Computed values

Crystal  Symmetry  Theory  AlAs–AlP mixing energy (F-43m endmembers as reference) [meV per atom]
Al2AsP  P-4m2, tetragonal  PET-OMAD-S+D3(BJ) (machine-learned potential)  4.395